| Formula | Symmetry | Case | Functional | Result |
|---|---|---|---|---|
| Ti₂N₂Se | P3̄m1 | - | r2SCAN | elastic constant C33 257.8 GPa; elastic constant C44 84.44 GPa; Poisson's ratio (Hill average) 0.300; longitudinal speed of sound in a polycrystal 7.097 km/s; transverse speed of sound in a polycrystal 3.792 km/s; elastic Debye temperature 538.6 K |
| La3Sb2Te | P-3m1 | - | HSE06 | elastic constant C33 81.69 GPa; elastic constant C44 48.10 GPa; Poisson's ratio (Hill average) 0.258; longitudinal speed of sound in a polycrystal 3.975 km/s; transverse speed of sound in a polycrystal 2.269 km/s; elastic Debye temperature 230.6 K |
| scandium yttrium gallium nitride Sc₂Y₂GaN₅ | R3̄m | on the lattice of Sc2In2GaN5 | r2SCAN | elastic constant C33 460.1 GPa; elastic constant C44 145.3 GPa; Poisson's ratio (Hill average) 0.269; longitudinal speed of sound in a polycrystal 8.579 km/s; transverse speed of sound in a polycrystal 4.819 km/s; elastic Debye temperature 708.1 K |
| BCl₃ | P6₃/m | at 8 GPa | PBEsol+D3 | elastic constant C33 82.21 GPa; elastic constant C44 15.35 GPa; Poisson's ratio (Hill average) 0.294 |
| Hg2SiSe4 | I-42m | on the lattice of Hg2SiS4 | r2SCAN | elastic constant C33 61.44 GPa; elastic constant C44 18.40 GPa; Poisson's ratio (Hill average) 0.397; longitudinal speed of sound in a polycrystal 3.168 km/s; transverse speed of sound in a polycrystal 1.310 km/s; elastic Debye temperature 151.2 K |
| V4ZnC2As | P-6m2 | - | r2SCAN | elastic constant C33 291.3 GPa; elastic constant C44 136.1 GPa; Poisson's ratio (Hill average) 0.228; longitudinal speed of sound in a polycrystal 7.289 km/s; transverse speed of sound in a polycrystal 4.326 km/s; elastic Debye temperature 625.9 K |
| Na2BrI | P4/mmm | - | PBEsol | elastic constant C33 40.11 GPa; elastic constant C44 7.53 GPa; Poisson's ratio (Hill average) 0.270; longitudinal speed of sound in a polycrystal 3.032 km/s; transverse speed of sound in a polycrystal 1.703 km/s; elastic Debye temperature 182.2 K |
| Zr-V-Mo compound Zr₂V₃Mo₂ | R3̄m | - | PBEsol | elastic constant C33 226.1 GPa; elastic constant C44 37.11 GPa; Poisson's ratio (Hill average) 0.407; longitudinal speed of sound in a polycrystal 5.235 km/s; transverse speed of sound in a polycrystal 2.072 km/s; elastic Debye temperature 278.4 K |
| lutetium zirconium titanium germanide LuZr₄TiGe₄ | P4/m | - | PBEsol | elastic constant C33 191.1 GPa; elastic constant C44 98.14 GPa; Poisson's ratio (Hill average) 0.242; longitudinal speed of sound in a polycrystal 5.440 km/s; transverse speed of sound in a polycrystal 3.173 km/s; elastic Debye temperature 394.1 K |
| Mo₄CuGeC₂ | P6̄m2 | on the lattice of Mo4AuGeC2 | PBEsol | elastic constant C33 237.9 GPa; elastic constant C44 66.23 GPa; Poisson's ratio (Hill average) 0.308; longitudinal speed of sound in a polycrystal 5.719 km/s; transverse speed of sound in a polycrystal 3.013 km/s; elastic Debye temperature 422.7 K |
| Ag-Cu compound Ag₂Cu₃ | R3̄m | - | PBEsol | elastic constant C33 223.7 GPa; elastic constant C44 38.62 GPa; Poisson's ratio (Hill average) 0.369; longitudinal speed of sound in a polycrystal 4.439 km/s; transverse speed of sound in a polycrystal 2.023 km/s; elastic Debye temperature 284.0 K |
| Ti-Co-Pt compound Ti₃Co₄Pt | R3̄m | - | PBEsol | elastic constant C33 340.1 GPa; elastic constant C44 58.87 GPa; Poisson's ratio (Hill average) 0.361; longitudinal speed of sound in a polycrystal 5.669 km/s; transverse speed of sound in a polycrystal 2.644 km/s; elastic Debye temperature 382.8 K |